DFT results

ZnBe₂O₃ (Cmc2₁), (010) slab by r²SCAN => surface energy per unit area 1.33 J/m²
ThNH (P4₂/mmc) by HSE => theoretical VBM–CBM gap 2.22 eV
CsOs₂P₂ (I4/mmm), (001) slab, same orientation, cut at a different position by r2SCAN+rVV10 => surface energy per unit area 0.78 J/m²
CuRhTe₂ (P3̄m1) by r²SCAN => magnetic moment per atom 0.00 μ_B/atom
SiC: 4H-SiC with 1 B, 2 C and 1 O added, and 1 Si removed, in charge state −1, structure ed71ff by PBEsol => energy change from the start -1.86 eV
CeCoSi (P4/nmm) by GGA-PBE => D_calc 6.88 g/cc, energy relative to competing phases 7 meV/atom, energy of cohesion 5.31 eV/atom, DOS at EF 1.44 per eV per atom
NiCu₃Al₇ (Cm) by r²SCAN => magnetic moment per atom 0.00 μ_B/atom
Cu with 0.2% Ta, 200 nm grains and Σ5(100) twist boundaries by PBE segregation energy in McLean's isotherm => solute concentration in the grain interior 0.164 at%
TlPO4 (Cmcm) by r2SCAN+rVV10 => formation energy per atom -1.81 eV/atom
ordered Hg₀.₅Cd₀.₂₅Zn₀.₂₅S (Pm) by r2SCAN+rVV10 => D_calc 6.18 g/cc, energy of cohesion 2.62 eV/atom
LaCoGe₃ (I4mm) by r²SCAN => magnetic moment per atom 0.00 μ_B/atom
PbSO3 (P21/m), (110) surface by r2SCAN+rVV10 => surface energy per unit area 0.42 J/m²